1. wurtzite gallium nitride, Cu incorporated on the Ga sublattice (Cu_{Ga}), charge +1, spin 3/2, about C3v symmetry, nucleus: Ga with 4 N at 1.94 to 1.96 Å, 6.37 Å from the atom with the most spin, mean of 6 alike: DFT-HSE06 (remark: the isotropic part lacks core polarization) isotropic ⁶⁹Ga hyperfine coupling a -2.44 MHz, axial ⁶⁹Ga hyperfine coupling b (A∥ = a + 2b) 0.34 MHz